Calculated properties

- TiAu4 (space group C2/m, monoclinic): DFT (LDA) density of states within about 0.2 eV of the Fermi energy 0.486 states/eV per atom
- yttrium monocarbide (space group Cmcm, orthorhombic): DFT (r2SCAN) density of states within about 0.2 eV of the Fermi energy 0.405 states/eV per atom, ⟨vF⟩ 5.041 10⁵ m/s
- HfPt2 (space group I4/mmm, tetragonal): DFT (PBEsol) density of states within about 0.2 eV of the Fermi energy 0.583 states/eV per atom, ⟨vF⟩ 4.094 10⁵ m/s, Hill shear modulus 48.73 GPa, polycrystalline Young's modulus (Hill) 136.1 GPa, elastic tensor component C11 245.8 GPa, elastic tensor component C12 233.1 GPa
- Fe6SiN2 (space group P-31m, trigonal), 15 GPa: DFT (PBEsol) density of states within about 0.2 eV of the Fermi energy 0.918 states/eV per atom, spin polarisation of the electronic states near the Fermi level -41.19 %, maximum site-projected spin moment 1.217 μB
- TaIr3Al2 (space group P4/mmm, tetragonal), 5 GPa: DFT (PBEsol) density of states within about 0.2 eV of the Fermi energy 0.259 states/eV per atom, Hill shear modulus 153.7 GPa, polycrystalline Young's modulus (Hill) 391.7 GPa, elastic tensor component C11 511.8 GPa, elastic tensor component C12 157.8 GPa, elastic tensor component C13 204.5 GPa
- TaNbN2 (space group Cm, monoclinic), 12 GPa: DFT (PBEsol) density of states within about 0.2 eV of the Fermi energy 0.254 states/eV per atom
- MoPd8 (space group I4/mmm): DFT (PBEsol) (remark: doubtful: the average over energy may be far from the value at the Fermi level itself, and can even change the other way) density of states within about 0.2 eV of the Fermi energy 0.881 states/eV per atom
- Au3Cu4Si (space group P4/mmm, tetragonal): DFT (PBEsol) density of states within about 0.2 eV of the Fermi energy 0.299 states/eV per atom
- Mo3Co3Cu (space group R3m, rhombohedral), 4 GPa: DFT (r2SCAN) density of states within about 0.2 eV of the Fermi energy 0.776 states/eV per atom, spin polarisation of the electronic states near the Fermi level -22.13 %, maximum site-projected spin moment 1.697 μB
- Rh3Co2 (space group R-3m, rhombohedral): optB86b-vdW density of states within about 0.2 eV of the Fermi energy 1.412 states/eV per atom, spin polarisation of the electronic states near the Fermi level -13.86 %, maximum site-projected spin moment 1.710 μB
- Sr4Zn (space group I4/mmm), +2.4% biaxial strain in the (100) plane, other dimensions held: DFT (PBEsol) density of states within about 0.2 eV of the Fermi energy 0.998 states/eV per atom, energy relative to the unstrained structure 6.631 meV atom⁻¹, ⟨σ∥⟩ (tension positive) 0.990 GPa
- NbMoF6 (space group R-3, rhombohedral), cell parameters taken from VMoF6: DFT (r2SCAN) density of states within about 0.2 eV of the Fermi energy 0.903 states/eV per atom, spin polarisation of the electronic states near the Fermi level -100 %, maximum site-projected spin moment 2.426 μB